According to PET-OMat-S (machine-learned potential), ZnAlAsS [R3m] has a single-crystal elastic constant C44 of 32.41 GPa, a Poisson's ratio (Hill) of 0.265, an isotropic aggregate VP of 5.461 km s⁻¹, an isotropic aggregate VS of 3.088 km s⁻¹ and a Debye temperature from elastic constants of 365.1 K.

According to MACE-MPA-0+D3(BJ) (machine-learned potential), La2Si2O7 [C2/m] has an E_form of -3.4 eV per atom.

At the r²SCAN level, SnPb3C2Ge2 [Pmm2] ((001) plane strained biaxially by -0.8%) shows a lowest optical phonon frequency at Γ (imaginary shown as negative) of 30.12 cm^-1.

At the GGA-PBEsol level, MgBeGe2As4 [I-4] (on the lattice of MgBeGe2P4) shows a lowest optical phonon frequency at Γ (imaginary shown as negative) of 41.57 cm^-1.

At the GGA-PBEsol level, Sc2HfCo3 [P4/mmm] shows an electronic density of states near the Fermi level (within about 0.4 eV) of 0.600 states/eV per atom, a spin polarization ratio near the Fermi energy of 15.38 %, a largest normal-mode wavenumber at the simulation cell's Brillouin-zone center of 299.6 cm^-1 and a highest spin moment of any atom of 0.581 μB.

At the SOGGA level, NaPH2 [Imm2] (remark: without LO-TO splitting) shows a highest phonon wavenumber at q = 0 (without LO–TO splitting) of 2247 cm^-1.

According to HSE, ordered Hg0.5Cd0.5Se0.5Te0.25S0.25 [P1] has an effective mass of electrons of 0.06 m0.

According to HSE, BaCa2Ag [P4/mmm] has a cell volume per atom of 40 Å³/atom.

At the WC level, Nb4PdIn [P2/m] shows an electronic density of states near the Fermi level (within about 0.4 eV) of 0.715 states/eV per atom.

According to GW (G0W0@HSE06), K3Ta2SbO9 [P-3m1] has a calculated energy gap of 5.1 eV.

At the SevenNet-0 (machine-learned potential) level, ordered Sr0.5Ca0.5AuGa [P-3m1] shows a bulk modulus B of 47 GPa.

According to HSE, TaRhAu2 [P4/mmm] has an electronic density of states near the Fermi level (within about 0.2 eV) of 0.847 states/eV per atom and a Fermi-surface average of vF of 3.421 10⁵ m/s.